DFT results

[DFT (r2SCAN)] Zn2Cu5Rh2Sc (#123): K0 = 155 GPa
[r²SCAN+rVV10] HfPbTl2S4 (#15): K0 = 49 GPa
[r²SCAN+rVV10] TiOF2 (titanium oxyfluoride) (#127): K0 = 76 GPa
[r²SCAN+rVV10] KPo (P63/mmc): K0 = 17 GPa